Computed values

Compound; Symmetry; Functional; Lowest Γ-point phonon frequency excluding acoustic modes (imaginary reported as negative) [1/cm]; Direction-averaged optical dielectric constant
ordered AgCl₀.₈Br₀.₂; I4/mmm; DFT (PBEsol); 18.29; 5.721